With DFT-r2SCAN, we obtain for H at the Σ75 (3 -4 0)/(2 -11 10) 52.2° asymmetric GB in CsCl-type RuAl (minimum-energy arrangement found, solute density 3.0 atoms nm⁻²) (remark: not checked against measurements; a lower structure may exist) a segregation energy from its most stable site in bulk RuAl (negative if bound) (mean per solute atom) of -0.62 eV.